When EtOH adsorbed on a free monolayer of WS2 (molecular adsorption, coverage 0.72 nm⁻²) is calculated with r²SCAN+rVV10, the deformation energy of the surface is 0.00 eV, the deformation energy of the adsorbate is 0.00 eV, the interaction energy of the deformed adsorbate and surface is -0.29 eV and the nonlocal dispersion term of the adsorption energy is -0.20 eV.
We ran r²SCAN+rVV10 on a free-standing HfO₂ slab (parent phase: polar orthorhombic Pca21, orientation: (100), cation layers: 4) (c as the polar axis, lateral cell dimensions optimized, areas of the unrelaxed slab, no adsorbates) (remark: not checked against measurements; the film left that phase as it relaxed, and what it became depends on the search) and found that its spacing between cation layers 1 and 2 (counted from the surface, mean of both faces) is 2.434 Å and its spacing between cation layers 2 and 3 (counted from the surface, mean of both faces) is 2.749 Å.
We ran rev-vdW-DF2 on the reaction CH2CH* → CH2* + CH* on Rh(111) (remark: this method missed its lab check) and found that its activation barrier from the adsorbed reactant is 0.88 eV.
We ran scalar-relativistic Hartree-Fock on a two-atom system of uncharged Mg and Xe in free space (state: lowest found, energy reference: free atoms) (remark: not checked against measurements) and found that its interaction energy (1.1 Å apart) is 86.59 eV, its interaction energy (1.2 Å apart) is 62.44 eV, its interaction energy (1.3 Å apart) is 45.93 eV, its interaction energy (1.4 Å apart) is 34.03 eV, its interaction energy (1.5 Å apart) is 25.23 eV and its interaction energy (1.6 Å apart) is 18.68 eV.
We ran optB88-vdW//r²SCAN+rVV10 on the reaction MoCl5 → MoCl4* + Cl* (opening one of the surface's Si-N bonds) on amorphous Si₃N₄ functionalized with fluorine at 4.3 atoms/nm² and NH at 4.3 groups/nm² (1.16 nm² supercell) (remark: r2SCAN+rVV10 missed its lab check on barriers; its edge-sharing tetrahedra may be unusually reactive; one patch of a glass that a learned potential made; the slab has a lower form) and found that its activation barrier (from the adsorbed state) is 0.50 eV and its transition-state energy (relative to the separated reactants) is -0.53 eV.
We ran LC-ωPBE-D3(BJ)/SMD//B3LYP-D4 on the aqueous cleavage of the Si-C bond of Si(OH)3-CH2SiH3 (a cluster model of SiC or SiCO) by HF (1 further explicit water, etchant at 1 mol/L, an alternative to the lowest path found, direct path with no adduct) (remark: this method missed its lab check) and found that its Gibbs energy barrier at 25 °C (largest rise from the reactants or any minimum reached first) is 181.4 kJ/mol.
When the N_O–Hᵢ center in monoclinic gallium oxide (charge +1, spin 1/2, on the O site with 3 Ga at a mean 1.87 Å, about C1 symmetry, nucleus: H with 1 O at 1.05 Å, part of the defect, 3.29 Å from the atom with the most spin) is calculated with HSE (remark: this charge is never the stable one), the isotropic ¹H hyperfine coupling a is 0.05 MHz, the axial ¹H hyperfine coupling b (A∥ = a + 2b) is 1.95 MHz and the net spin on the atom (in its Voronoi cell) is 0.000 electrons.
We ran r²SCAN ΔSCF on r²SCAN+rVV10 geometries on a C atom (in C3H7Cl2Si; bonded to 2 H and 2 C) of reacted Si(nPr)Cl3 (split into C3H7Cl2Si (on O) and Cl (on Si)) on dried amorphous SiO₂ substrate with exposed, strained silicon sites and 1.4 × 10¹⁴ free OH groups per cm² (adsorbate coverage of 0.69 per nm²) (remark: its lab check passed, but had no case like this; one small patch, and a learned potential made the glass; the surface is metastable, as it has a lower form; other products may be lower) and found that its core-level C 1s binding energy (from the vacuum level of the adsorbate-free surface, calibrated to one measured line) is 290.63 eV.
When the Σ39 (752)[-111] symmetric tilt grain boundary in diamond-cubic Si is calculated with HSE (remark: not checked against measurements), the grain boundary energy is 0.615 J/m².
When the aqueous conversion of [In(C2H7O7P2)(H2O)4]²⁺ (octahedral, singlet, ligand bound by 2 phosphoryl O, protonated at alcohol O and phosphoryl O ×3) to [In(C2H7O7P2)(H2O)6]²⁺ (pentagonal bipyramidal, singlet, ligand bound by 1 phosphoryl O, protonated at alcohol O and phosphoryl O ×3) (balanced by liquid water; ligand, in any protonation state: 1-hydroxyethane-1,1-diphosphonate) is calculated with ωB97M-V/SMD//B3LYP-D4 with 12 explicit outer waters and a learned potential's vibrations (remark: not checked against measurements; unsure by about 10 kJ/mol), the standard Gibbs energy change at 25 °C is 34.0 kJ/mol.
When CH₃C(C)C_ads on nickel (111) is calculated with rev-vdW-DF2, the shortest bond from adsorbate C to surface Ni is 1.83 Å, the longest C-C bond length within the adsorbate is 1.50 Å and the C-H bond length within the adsorbate is 1.10 Å.
We ran LDA on antipolar orthorhombic (Pbca) HfO2 with C on 6.25% of the cation sites (stress-free, one quasi-random Hf30C2O64 cell) (remark: not checked against measurements) and found that its calculated band gap (counting any defect levels) is 3.73 eV.